Crystal  Symmetry  System  Functional  Remark  Mean electron effective mass [electron masses]  observed
Sr2MnO4  I4/mmm  +2.25% shear strain between [100] and [001]  LDA  doubtful  0.40  -
Cd5SeTe4  I-4, no. 82  -  LDA  -  0.04  -
AlGaInP3  P3m1, no. 156  -  GLLB-SC  -  0.14  -
rutile titanium dioxide  P4_2/mnm, no. 136  sheared by +3% between the [001] and [100] axes  rev-vdW-DF2  doubtful: the cell may not be fully relaxed  0.85  unstrained TiO2 (anatase, I41/amd): electron mass = 1 m_e (smallest effective mass, slightly oxygen-deficient)